the reaction SiC(CH3)(NCH3)2* → Me-amd* + Si* on Ir(111), Me-amd: N,N'-dimethylacetamidinate by rev-vdW-DF2 (remark: this method missed its lab check; no saddle was found on the path) => ΔE_max of the proposed path vs. adsorbed reactant 0.00 eV
HZO (Pc), (Al_Hf–Hᵢ) defect complex, polar orthorhombic phase, Hf and Zr in alternate (001) planes, charge -2, C1 symmetry, local vibrational mode: the 3rd highest of 3 by HSE06 at r2SCAN's lattice => ω_harm (96-site cell, 1 k-point) 1105 cm^-1
free pair of neutral lithium and arsenic atoms, lowest electronic state found, relative to the separate atoms by scalar-relativistic Hartree-Fock (remark: not checked against measurements) => interatomic potential energy U(r) at r = 0.1 Å 6990.2 eV, interatomic potential energy U(r) at r = 0.125 Å 4864.2 eV, interatomic potential energy U(r) at r = 0.15 Å 3530.7 eV, interatomic potential energy U(r) at r = 0.2 Å 2010.6 eV, interatomic potential energy U(r) at r = 0.25 Å 1240.8 eV, interatomic potential energy U(r) at r = 0.3 Å 820.9 eV
B2 ScRh by RPBE + Boltzmann transport with electron-phonon scattering (remark: the same calculation in r2SCAN missed its lab check on Hall coefficients for a constant mean free path; may not be converged) => initial slope dρ_H/dB of the ordinary Hall resistivity at 295 K (negative if electron-like) 1.53 ×10⁻¹⁰ m³/C, phonon-limited Hall mobility μH at 295 K 41 cm2/V·s
amorphous Al2O3 with 7.2 OH per nm², inhibitor layer of trichloro(propyl)silane (bound by Si(nPr)Cl3 + H* → SiC3H7Cl2* + HCl), 1.11 nm² cell by optB88-vdW//r2SCAN+rVV10 (remark: r2SCAN+rVV10 missed its lab check on layers' densities and losses; one patch of a glass that a learned potential made; the slab has a lower form) => reaction energy per added molecule from 0 to 0.9 per nm² -1.15 eV, reaction energy per added molecule from 0.9 to 1.8 per nm² -1.19 eV, reaction energy per added molecule from 1.8 to 2.7 per nm² -0.91 eV, reaction energy per added molecule from 2.7 to 3.6 per nm² -0.13 eV
gaseous ZrCpBr, name: bromo(cyclopentadienyl)zirconium by ωB97M-V//ωB97X-D3(BJ) => contribution of zirconium 4d atomic orbitals to the molecular orbital that loses an electron on vertical ionization 55 %, contribution of zirconium 5s atomic orbitals to the molecular orbital that loses an electron on vertical ionization 40 %, √⟨r²⟩ of the orbital emptied upon vertical ionization 1.8 Å
hydrolytic cleavage by H₃O⁺(aq) of the Si–O bond in Si(NH₂)₃-OSiH₃ (a molecular model of SiO_xN_y), 3 further explicit waters, etchant at 1 mol/L, associative path by ωB97M-V/C-PCM//B3LYP-D4 (remark: this method missed its lab check; the change with temperature is unreliable; probably overstates the barrier, as another protonated group would leave first) => log10 of the pseudo-first-order Eyring rate constant per bond in s⁻¹ at 80 °C and 1 mol/L etchant -3.1, log10 of the pseudo-first-order Eyring rate constant per bond in s⁻¹ at 160 °C and 1 mol/L etchant -0.3
(2×1)-reconstructed Ge(100) surface with each dimer atom capped by a single H, band of the N-C stretch of CH3 bonded to N (mixed with the C-C stretch of CH3 bonded to C; skeletal bend at Hf bonded to Ge and three N; the lower in wavenumber of 2 such; 3 modes per cell) at the reacting site after the step Ge-H* + Hf(NEtMe)4 → Ge-Hf(NEtMe)3* + HNEtMe, 1.3 nm² cell by rev-vdW-DF2 (remark: the product may have lower forms) => average bond length for the stretching mode 1.458 Å
interstitial O at the metastable form of the coincidence interface of C54 TiSi2(001) with N-terminated wurtzite AlN(000-1), one solute atom per 0.79 nm², matched at 4:9 surface cells, rotated by 0.1°, AlN strained by 2.5% and 1.9%, with a the shortest axis and c the longest by r²SCAN (remark: not checked against measurements; an idealized interface, with no sites tried inside the AlN; the clean interface may be only metastable) => E_seg,min (bulk interstitial reference in TiSi₂, negative = bound) -3.40 eV
the gas-phase reaction BCl2Br → BCl2 + Br by ωB97M(2)//PBE0-D3(BJ) (remark: not checked against measurements) => ΔH_diss(298 K) of the bond 419.5 kJ/mol
hydroxylated MgO(111), with 13.1 bridging OH per nm², C atom (in C6H6N; bonded to N and 2 C) of the adsorbed product of the step OH* + aniline → NHPh* + H2O, coverage 1.09 per nm² by PBEsol ΔSCF on r2SCAN+rVV10 geometries (remark: the product may have lower forms) => carbon 1s ionisation energy referred to the adsorbate-free surface's vacuum level after calibration against a single measured line 288.42 eV
Al3Sc (Pm-3m), free-standing 1.55 nm diameter [110] nanowire, 64 atoms per repeat, as Al48Sc16 by RPBE on rescaled r2SCAN geometries (remark: this method missed its lab check on elements' work functions) => work function Φ 3.84 eV
indium gallium zinc oxide (R3m), Y_In defect, ordered model, neutral, 1e20 defects/cm³, averaged over directions by r2SCAN + T-matrix and Boltzmann transport (remark: this method missed its lab check; the real, disordered material conducts heat much less well) => lattice thermal conductivity (LTC) at T = 200 K 41.9 W/(m·K), lattice thermal conductivity (LTC) at T = 400 K 16.9 W/(m·K), lattice thermal conductivity (LTC) at T = 600 K 10.7 W/(m·K)
gaseous Zr(SiClF2)Cl3 by ωB97X-D3(BJ) => dipole moment 0.47 D
vapor-phase ligand metathesis of NbCl₅ with SiH₂Cl₂ giving NbHCl₄ and SiHCl₃ by transition-state theory with Eckart tunneling on PBE0-D3(BJ)//ωB97X-D3(BJ) (remark: not checked against measurements) => decadic logarithm of the reaction rate constant in cm³ per molecule per second at 100 °C in the high-pressure limit -23.0, decadic logarithm of the reaction rate constant in cm³ per molecule per second at 200 °C in the high-pressure limit -21.3, decadic logarithm of the reaction rate constant in cm³ per molecule per second at 300 °C in the high-pressure limit -20.2, decadic logarithm of the reaction rate constant in cm³ per molecule per second at 400 °C in the high-pressure limit -19.4
gaseous MnEt(CO)5 by ωB97M-V//PBE0-D3(BJ) => ground-state spin multiplicity (2S+1) 1